* orthorhombic BaAg₂GeS₄ [I222, orthorhombic]: r²SCAN (remark: signs depend on the cell's orientation) r52 (ionic) 3.24 pm/V, r41 (ionic) 3.01 pm/V, r63 (ionic) 1.44 pm/V
* rhombohedral TlCd(NO₂)₃ [R3, rhombohedral]: r²SCAN (remark: signs depend on the cell's orientation) r33 (ionic) 0.40 pm/V, r11 (ionic) 2.61 pm/V, r13 (ionic) 1.14 pm/V, r51 (ionic) 0.88 pm/V, r41 (ionic) 1.57 pm/V, r22 (ionic) -0.81 pm/V
* K2Pb2O3 [I213]: r²SCAN (remark: signs depend on the cell's orientation) r41 (ionic) 0.36 pm/V
* monoclinic BaSr₃Zr₄O₁₂ [Pm, monoclinic]: r²SCAN (remark: signs depend on the cell's orientation) r33 (ionic) 1.13 pm/V, r11 (ionic) -1.01 pm/V, r42 (ionic) 0.56 pm/V, r51 (ionic) 0.56 pm/V, r31 (ionic) 0.45 pm/V, r62 (ionic) 0.28 pm/V
* orthorhombic CaZnOS [Cmc2₁, orthorhombic]: r²SCAN (remark: signs depend on the cell's orientation) r33 (ionic) -0.97 pm/V, r23 (ionic) -0.64 pm/V, r51 (ionic) 0.38 pm/V, r13 (ionic) 0.39 pm/V, r42 (ionic) -0.33 pm/V
* rhombohedral AuSiP [R3m, rhombohedral]: r²SCAN (remark: signs depend on the cell's orientation) r33 (ionic) -0.11 pm/V, r22 (ionic) -0.15 pm/V, r13 (ionic) 0.12 pm/V, r51 (ionic) 0.08 pm/V
* orthorhombic Cs₂S₃ [Cmc2₁, orthorhombic]: r2SCAN and r2SCAN+rVV10 (remark: signs depend on the cell's orientation) r33 (ionic) 0.26 pm/V, r51 (ionic) -0.32 pm/V, r13 (ionic) 0.25 pm/V, r42 (ionic) -0.81 pm/V, r23 (ionic) -0.05 pm/V
* tetragonal Ca₄AsNSe [I4mm, tetragonal]: r²SCAN (remark: signs depend on the cell's orientation) r33 (ionic) -2.39 pm/V, r13 (ionic) -2.72 pm/V, r51 (ionic) -1.26 pm/V
* tetragonal AgAl₅Se₈ [P4̄2m, tetragonal]: r2SCAN and r2SCAN+rVV10 (remark: signs depend on the cell's orientation) r63 (ionic) 0.39 pm/V, r41 (ionic) 0.24 pm/V
* orthorhombic Sn₂SeS [Pmn2₁, orthorhombic]: r2SCAN and r2SCAN+rVV10 (remark: signs depend on the cell's orientation) r33 (ionic) -3.93 pm/V, r51 (ionic) -2.83 pm/V, r13 (ionic) -2.60 pm/V, r23 (ionic) 0.68 pm/V, r42 (ionic) -0.85 pm/V
* Sr2Ca2BiSbO [I4mm]: r2SCAN and r2SCAN+rVV10 (remark: signs depend on the cell's orientation) r13 (ionic) 1.17 pm/V, r51 (ionic) 0.09 pm/V, r33 (ionic) 0.24 pm/V
* trigonal AlSiCN [P3m1, trigonal]: r²SCAN (remark: signs depend on the cell's orientation) r33 (ionic) -1.17 pm/V, r22 (ionic) -0.03 pm/V, r13 (ionic) 0.57 pm/V, r51 (ionic) 0.40 pm/V
* tetragonal SnSe₂ [I4̄2d, tetragonal]: r2SCAN and r2SCAN+rVV10 (remark: signs depend on the cell's orientation) r41 (ionic) -5.72 pm/V, r63 (ionic) -1.92 pm/V
* tetragonal MgInAlSe₄ [I4̄, tetragonal]: r2SCAN and r2SCAN+rVV10 (remark: signs depend on the cell's orientation) r41 (ionic) -0.94 pm/V, r63 (ionic) -0.11 pm/V, r51 (ionic) -0.08 pm/V, r13 (ionic) 0.21 pm/V
* alpha-BiB₃O₆ [C2, monoclinic]: r²SCAN (remark: signs depend on the cell's orientation) r61 (ionic) -3.80 pm/V, r12 (ionic) -2.73 pm/V, r41 (ionic) 1.22 pm/V, r22 (ionic) -3.02 pm/V, r63 (ionic) 1.08 pm/V, r32 (ionic) -1.65 pm/V
* monoclinic Mg₂Si₂AsP₃ [C2, monoclinic]: r²SCAN (remark: signs depend on the cell's orientation) r32 (ionic) -0.19 pm/V, r43 (ionic) -0.31 pm/V, r61 (ionic) 0.29 pm/V, r12 (ionic) 0.32 pm/V, r41 (ionic) -0.18 pm/V, r52 (ionic) -0.12 pm/V